Calculated properties

With r2SCAN+U+rVV10, we obtain for monoclinic RbMnInI4 in #11 a Rb 4p orbital occupancy per atom of 6.0, a DOS-weighted average of E − E_VBM over occupied Rb 4p states of -10.34 eV, a Mn 3d orbital occupancy per atom of 5.3, a DOS-weighted average of E − E_VBM over occupied Mn 3d states of -3.76 eV, an In 5s orbital occupancy per atom of 2.0 and a DOS-weighted average of E − E_VBM over occupied In 5s states of -2.52 eV.